Task: estimate the r2SCAN+rVV10//rev-vdW-DF2 result for RuCp2 adsorbed on Ru(0001) precovered with 7.5 H per nm² (1.59 nm² cell) (remark: the same calculation in rev-vdW-DF2 missed its lab check on clean surfaces).
Answer: adsorption energy (negative if bound) -1.37 eV and change in adsorption energy from the clean surface (positive if weaker) 0.09 eV

Task: estimate the rev-vdW-DF2 result for SiHBr3 adsorbed on Si/Ti-terminated C54-TiSi2(131) (axes a < b < c) (remark: this method missed its lab check; some starts fell apart, so it may be short-lived).
Answer: adsorption energy (negative if bound) -1.23 eV and formation energy (against HBr(g), SiH4(g) and H2(g)) -3.52 eV